HSE run on CrV2CN2 in Fmmm, (001) in-plane biaxial strain of +1%, no out-of-plane cell relaxation finished: theoretical bandgap energy = 0.00 eV
r²SCAN run on Co2As (dicobalt arsenide) in I4/mmm (remark: doubtful) finished: mean density of states in a window of roughly ±0.4 eV centred on EF = 0.656 states/eV per atom
PET-OMat-S (machine-learned potential) run on intermetallic Mg3Y3Au2Cu in P-62m, (11-20) biaxial strain, ε = -2.4% finished: V/N = 22.0 Å³/atom
GGA-PBEsol run on intermetallic Ru2Ir9Co in P4/mmm, (001) in-plane biaxial strain of +2.4%, no out-of-plane cell relaxation finished: mean density of states in a window of roughly ±0.4 eV centred on EF = 1.093 states/eV per atom, spin polarization near the Fermi level = -1.21 %, strain energy per atom = 38.78 meV per atom, mean biaxial stress (tension positive) = 17.96 GPa
r²SCAN run on intermetallic MnNi6Zn in P-6m2, [1-100] axis strained uniaxially by -1.2% finished: average lateral strain = 0.360 %
PBEsol+DMFT run on Z-phase NbCrN, [110] axis strained uniaxially by -0.5% finished: largest screened d-shell local moment in the paramagnetic phase = 0.131 μB, highest instantaneous on-site magnetic moment of the d electrons = 1.910 μB, m*/m_band = 1.216
HSE run on NbCoSe2 in P-4m2, +1.2% biaxial strain in the (001) plane finished: mean density of states in a window of roughly ±0.2 eV centred on EF = 0.317 states/eV per atom, spin polarization near the Fermi level = 43.95 %, maximum local spin moment = 1.879 μB
PBEsol+SOC run on intermetallic MnNi5Ga4 in P4/mmm, under 20 GPa finished: mean density of states in a window of roughly ±0.2 eV centred on EF = 0.508 states/eV per atom, maximum local spin moment = 3.276 μB, maximum on-site orbital magnetic moment (absolute value) = 0.019 μB
MACE-MPA-0 (machine-learned potential) run on Pb3GeHg2Te6 in Cmmm finished: V/N = 32.3 Å³/atom
revPBE0 run on RbYIn2Br6 (rubidium yttrium indium bromide) in R3, (10-10) biaxial strain, ε = -1.6% finished: theoretical Eg^dir = 5.010 eV
HISS+SOC run on BaSrNi2Rh4In8 in P2/m finished: theoretical bandgap energy = 0.00 eV
r²SCAN run on PdTl6 in P4/mmm, on the lattice of PdIn6 finished: average nearest-neighbor distance ⟨dNN⟩ = 2.920 Å, mean distance between the Tl site and its first-shell neighbors = 3.201 Å